DFT results

Crystal & Symmetry & System & Functional & Remark & Result & observed \\
\hline
Ag8Al & I4/mmm & +1.5% biaxial strain in the (110) plane & EAM (force field) & - & lowest optical phonon at the zone centre (negative if imaginary) 81.75 cm⁻¹ & - \\
CsRbS & R-3m & - & PET-OMAD-S (machine-learned potential) & - & formation energy -1.1 eV/atom & - \\
Sr2SnGe2 & P2/m & - & r2SCAN & - & density of states within about 0.4 eV of the Fermi level 0.343 states/eV per atom & - \\
Zr2PtSi2 & P4/mbm & - & LDA & doubtful: it includes the strain energy of another functional's geometry & formation energy -1.1 eV/atom & - \\
Zr2MnZn3 & R-3m & - & PBEsol+SOC & - & density of states within about 0.4 eV of the Fermi level 0.772 states/eV per atom; largest spin moment on one atom 2.577 μB; largest orbital moment on one atom, in size 0.013 μB & - \\
RhPt3Zn4 & P4/mmm & +4.5% shear strain between [100] and [001] & LDA & - & density of states within about 0.2 eV of the Fermi level 0.206 states/eV per atom; energy relative to the unstrained cell 9.821 meV/atom; shear stress 5.186 GPa & - \\
BaRaPdO3 & C2/c & - & r2SCAN+rVV10 & - & formation energy -2.2 eV/atom & - \\
CdAl2S4 & I-4 & on the lattice of CdAl2Se4 & vdW-DF-cx & - & calculated smallest direct gap 2.413 eV & unstrained CdAl2S4 (tetragonal, I-4): band gap 4.2 eV (approximate) \\